Simulation summary

compound	space group	system	functional	remark	result
rhombohedral Cs3K2AgSb2	R-3m	-	TPSSh	-	calculated minimum vertical band gap 1.888 eV
tetragonal Pb4HgS5	I4	-	DFT-LDA	doubtful	cell volume per atom 24.3 Å³/atom
cubic Ca4Au	Pm-3m	-	MS2	-	cell volume per atom 39.0 Å³/atom
CaAgIn2	R3m	-	optB88-vdW	-	near-Fermi-level density of states (DOS, window half-width ≈ 0.2 eV) 0.416 states/eV per atom; average band velocity magnitude at E_F 7.206 10⁵ m/s
orthorhombic ZrHf2C2	Immm	-	r²SCAN	-	near-Fermi-level density of states (DOS, window half-width ≈ 0.2 eV) 0.422 states/eV per atom; directionally averaged bare plasma frequency 4.226 eV; product of resistivity and electron mean free path, averaged over directions 14.29 10⁻¹⁶ Ω m²
HfSeTe	P3m1	at 6 GPa	r²SCAN+D3(BJ)	-	a-axis lattice constant 3.715 angstrom; lattice parameter c 18.34 angstrom; crystal density 8.751 g cm⁻³; mean NN distance 2.717 angstrom; minimum distance from Hf to its nearest neighbors 2.624 angstrom; d_max from Hf to its first coordination shell 2.831 angstrom
SrYCuS3	Cmcm	-	SCAN	doubtful: it includes the strain energy of another functional's geometry	enthalpy of formation -1.99 eV/atom
tetragonal BeCu2SnS4	I-42m	-	r²SCAN	-	lowest ω_opt(Γ) (< 0 if imaginary) 84.00 cm⁻¹
orthorhombic CdGePBi	I2_12_12_1	-	HSE	-	enthalpy of formation 0.05 eV/atom
orthorhombic NbRh2	Cmmm	-	r²SCAN	-	crystal density 11.08 g cm⁻³; mean NN distance 2.692 angstrom; a-axis lattice constant 3.899 angstrom; cell length b 11.99 angstrom; lattice parameter c 3.830 angstrom; average of the 12 shortest interatomic distances from the Nb site 2.785 angstrom
NbNi5	Cmmm	-	GGA-PBEsol	without LO-TO splitting	maximum zone-center phonon frequency (no LO-TO splitting) 274 cm⁻¹
rhombohedral HfZr3Ni2Ga6	R3m	-	r²SCAN	-	crystal density 8.544 g cm⁻³; mean NN distance 2.671 angstrom; a-axis lattice constant 5.208 angstrom; lattice parameter c 24.52 angstrom; average bond length from Hf to its 16 closest atoms 3.046 angstrom; average bond length from Zr to its 16 closest atoms 3.049 angstrom